We ran LAK on r²SCAN geometries on an H atom (neighbours Zn at 1.69 Å (which has 3 O), In at 2.21 Å (5 O); nearest O at 2.69 and 2.71 Å) at an O vacancy holding one H (charge 0; as H on metal; the missing O was bonded to 1 In, 1 Ga and 1 Zn; nearest metals Zn at 1.8 Å, In at 2.4 Å, Ga at 2.8 Å, In at 3.2 Å and Zn at 3.4 Å) in InGaZnO4 (amorphous, low density, 5.53 g/cm³) (remark: a learned potential made the glass; it may ionize in a larger cell; this form is never the stable one in HSE06) and found that its net s spin on the atom (in its PAW sphere) is 0.008 electrons.

We ran HSE06 on r²SCAN geometries on an O atom (neighbours In at 2.09 Å (which has 4 O), In at 2.11 Å (5 O), Zn at 2.16 Å (4 O), In at 2.25 Å (6 O); 3.73 Å from the defect) at an O vacancy holding one H (charge 0; as H on metal; the missing O was bonded to 1 In and 2 Zn; nearest metals Zn at 1.8 Å, Zn at 1.8 Å, In at 2.6 Å, Ga at 3.3 Å and Ga at 3.7 Å) in amorphous In-Ga-Zn oxide (In:Ga:Zn = 1:2:1) (remark: a learned potential made the glass; this form is never the stable one in HSE06) and found that its net s spin on the atom (in its PAW sphere) is 0.008 electrons and its net p spin on the atom (in its PAW sphere) is 0.063 electrons.

We ran r²SCAN on an In atom (neighbours O at 2.11, 2.17, 2.20, 2.22, 2.22 and 2.22 Å; nearest metal Ga at 3.02 Å; 5.08 Å from the defect) at an O vacancy (charge +1; the missing O was bonded to 1 In and 2 Ga; nearest metals Ga at 1.8 Å, Ga at 1.9 Å, In at 2.3 Å, In at 3.5 Å and Ga at 3.6 Å) in amorphous In-Ga oxide (In:Ga = 1:1) (remark: a learned potential made the glass; this form is never the stable one in HSE06) and found that its net s spin on the atom (in its PAW sphere) is 0.002 electrons, its net p spin on the atom (in its PAW sphere) is 0.001 electrons and its net d spin on the atom (in its PAW sphere) is 0.001 electrons.

When an O atom (neighbours Ga at 1.81 Å (which has 4 O), Ga at 1.82 Å (4 O); 2.23 Å from the defect) at an O vacancy (charge +1; the missing O was bonded to 3 Ga; nearest metals Ga at 1.8 Å, Ga at 1.9 Å, Ga at 2.9 Å, Zn at 3.7 Å and Ga at 3.7 Å) in amorphous Ga-Zn oxide (Ga:Zn = 5:1) is calculated with HSE06 on r²SCAN geometries (remark: a learned potential made the glass; this form is never the stable one in HSE06), the net s spin on the atom (in its PAW sphere) is 0.014 electrons and the net p spin on the atom (in its PAW sphere) is 0.036 electrons.

When an O atom (neighbours Ga at 1.92 Å (which has 4 O), Ga at 1.95 Å (4 O), Zn at 2.03 Å (4 O), Zn at 2.10 Å (4 O); 3.13 Å from the defect) at an O vacancy (charge +1; the missing O was bonded to 2 Ga and 1 Zn; nearest metals Ga at 1.8 Å, Zn at 2.0 Å, Ga at 2.7 Å, Ga at 3.5 Å and Ga at 3.6 Å) in Ga-Zn-O in the amorphous phase (Ga:Zn at. ratio 1:1) is calculated with HSE06 on r²SCAN geometries (remark: a learned potential made the glass; this form is never the stable one in HSE06), the net s spin on the atom (in its PAW sphere) is 0.004 electrons and the net p spin on the atom (in its PAW sphere) is 0.044 electrons.

We ran r²SCAN on an H atom (neighbours Zn at 1.76 Å (which has 4 O), Zn at 1.80 Å (4 O); nearest O at 2.29 and 2.41 Å) with the most spin in its sphere at interstitial H (charge 0; as H on metal; nearest metals Zn at 1.8 Å, Zn at 1.8 Å, Zn at 2.4 Å, Zn at 3.0 Å and Zn at 3.1 Å) in amorphous In-Zn oxide (In:Zn = 1:3) (remark: a learned potential made the glass; the structure isn't a minimum in HSE06; this form is never the stable one in HSE06) and found that its net s spin on the atom (in its PAW sphere) is 0.176 electrons.

When a Zn atom (neighbours O at 2.03, 2.03, 2.04 and 2.09 Å; nearest metal Zn at 3.14 Å; 4.59 Å from the defect) at an O vacancy (charge +1; the missing O was bonded to 2 In and 1 Ga; nearest metals Ga at 1.8 Å, In at 2.0 Å, In at 2.9 Å, In at 3.3 Å and Zn at 3.3 Å) in amorphous 3:1:1 indium-gallium-zinc oxide is calculated with r²SCAN (remark: a learned potential made the glass; this form is never the stable one in HSE06), the net s spin on the atom (in its PAW sphere) is 0.009 electrons, the net p spin on the atom (in its PAW sphere) is 0.006 electrons and the net d spin on the atom (in its PAW sphere) is 0.002 electrons.

When an O atom (neighbours Ga at 1.81 Å (which has 4 O), Ga at 1.86 Å (3 O), In at 2.25 Å (6 O); 2.69 Å from the defect) at an O vacancy (charge +1; the missing O was bonded to 1 In, 1 Ga and 2 Zn; nearest metals Ga at 1.7 Å, Zn at 2.2 Å, In at 2.4 Å, Zn at 2.9 Å and Ga at 3.2 Å) in amorphous 1:1:2 indium-gallium-zinc oxide is calculated with r²SCAN (remark: a learned potential made the glass; this form is never the stable one in HSE06), the net s spin on the atom (in its PAW sphere) is 0.005 electrons and the net p spin on the atom (in its PAW sphere) is 0.061 electrons.

When an H atom (neighbours Ga at 1.84 Å (which has 5 O); nearest O at 2.57 and 2.64 Å; H at 0.884 Å) at an O vacancy holding two H (charge +1; as H2; the missing O was bonded to 3 Ga; nearest metals Ga at 2.2 Å, Ga at 2.2 Å, Ga at 2.5 Å, In at 3.5 Å and Ga at 3.7 Å) in amorphous In-Ga oxide (In:Ga = 1:5) is calculated with r²SCAN (remark: a learned potential made the glass; it may ionize in a larger cell; this form is never the stable one in HSE06), the net s spin on the atom (in its PAW sphere) is 0.043 electrons.

We ran LAK on r²SCAN geometries on a Ga atom (neighbours O at 1.81, 1.81, 1.86 and 1.88 Å; nearest metal Zn at 3.15 Å; 4.67 Å from the defect) at an O vacancy (charge +1; the missing O was bonded to 2 Ga and 1 Zn; nearest metals Ga at 1.8 Å, Ga at 1.8 Å, Zn at 2.7 Å, Ga at 3.5 Å and Zn at 3.5 Å) in amorphous In-Ga-Zn oxide (In:Ga:Zn = 2:3:1) (remark: a learned potential made the glass; this form is never the stable one in HSE06) and found that its net s spin on the atom (in its PAW sphere) is 0.002 electrons, its net p spin on the atom (in its PAW sphere) is 0.003 electrons and its net d spin on the atom (in its PAW sphere) is 0.001 electrons.

When a Zn atom (neighbours O at 1.92, 1.96 and 1.98 Å; H at 1.70 Å; nearest metal Ga at 2.88 Å; 1.7 Å from the defect) at an O vacancy holding one H (charge 0; as H on metal; the missing O was bonded to 1 In, 1 Ga and 1 Zn; nearest metals Ga at 1.7 Å, In at 1.8 Å, Zn at 2.1 Å, Ga at 3.5 Å and Zn at 3.6 Å) in amorphous In-Ga-Zn oxide (In:Ga:Zn = 1:4:1) is calculated with LAK on r²SCAN geometries (remark: a learned potential made the glass; it may ionize in a larger cell; this form is never the stable one in HSE06), the net s spin on the atom (in its PAW sphere) is 0.023 electrons, the net p spin on the atom (in its PAW sphere) is 0.029 electrons and the net d spin on the atom (in its PAW sphere) is 0.009 electrons.

We ran r²SCAN on an O atom (neighbours Zn at 2.03 Å (which has 5 O), In at 2.13 Å (5 O), In at 2.17 Å (5 O), In at 2.19 Å (4 O); 2.76 Å from the defect) at an O vacancy (charge +1; the missing O was bonded to 3 In and 1 Ga; nearest metals In at 1.9 Å, In at 2.3 Å, In at 2.5 Å, Ga at 2.8 Å and In at 3.8 Å) in amorphous 3:2:1 indium-gallium-zinc oxide (remark: a learned potential made the glass; it may ionize in a larger cell; this form is never the stable one in HSE06) and found that its net s spin on the atom (in its PAW sphere) is 0.012 electrons and its net p spin on the atom (in its PAW sphere) is 0.065 electrons.